PET-OMat-S (machine-learned potential) gives ZnTlAlSeS₂Te in No. 1 an isotropic aggregate VS of 1.921 km/s and a Debye temperature from elastic constants of 212.1 K.
GGA-PBEsol predicts that Ti2Mn2Ru in R-3m has an isotropic aggregate VS of 2.627 km/s and a Debye temperature from elastic constants of 376.8 K.
SevenNet-0 (machine-learned potential) predicts that intermetallic Ag₈In₃Sn in No. 44 has an isotropic aggregate VS of 1.082 km/s and a Debye temperature from elastic constants of 135.2 K.
HISS gives GeSi3C3Sn in Amm2 an isotropic aggregate VS of 5.057 km/s and a Debye temperature from elastic constants of 694.1 K.
GGA-PBEsol gives RbCdSbBr₅Cl in No. 1 an isotropic aggregate VS of 1.072 km/s and a Debye temperature from elastic constants of 108.1 K.
GGA-PBEsol gives AlNbO₄ (aluminium niobate) in No. 65 an isotropic aggregate VS of 4.904 km/s and a Debye temperature from elastic constants of 746.7 K.
r²SCAN gives Ga3NPAs in Imm2 an isotropic aggregate VS of 3.467 km/s and a Debye temperature from elastic constants of 439.9 K.
MACE-MPA-0 (machine-learned potential) predicts that the scandium indium gold oxide Sc₂InAuO₆ in No. 2 has an isotropic aggregate VS of 2.813 km/s and a Debye temperature from elastic constants of 407.2 K.